DFT results

K3TeCl (space group Pnma) by r2SCAN+rVV10 => magnetic moment 0.00 Bohr magnetons per atom
TlAsS₂ (space group P2₁/c, monoclinic) by r2SCAN+rVV10 => magnetic moment 0.00 Bohr magnetons per atom